DFT results

Compound; System; Functional; Longest silicon-hydrogen bond length in the adsorbate [Å]; Intramolecular Si–Si bond length of the adsorbed species [Å]
Si2H6 adsorbate on CoSi2(111) (Si termination) precovered with diisopropyl-diazabutadiene at 0.7 nm⁻²; 1.49 nm² cell, iPr-dad: 1,4-diisopropyl-1,4-diazabutadiene; rev-vdW-DF2; 1.50; 2.35